Q: What does r2SCAN molecular dynamics give for the recoil ejection of SiCl from the surface of clean Si(100)-p(2×2) buckled-dimer surface after addition of 1.7 HCl per nm² (1.18 nm² cell, 0 K, one simulation of a 9.443 eV kick along the outward normal to the whole SiCl unit, which is anchored by 3 Si-Si bonds and whose Si sits 1.94 Å below the top atom)?
A: The force pulling the SiCl back (at 124 fs) is 0.65 eV/Å and the force pulling the SiCl back (at 168 fs) is 0.27 eV/Å.